## Cs₂Cu₃F₁₂Hf (space group R3̄m)
r2SCAN+U results
shortest Cu–F distance: 1.90 Å
shortest Hf–F distance: 2.00 Å
shortest Cs–F distance: 3.11 Å

## Cu2Au5 (space group C2/c)
r2SCAN results
shortest Cu–Au distance: 2.68 Å
smallest gold–gold separation d_min: 2.78 Å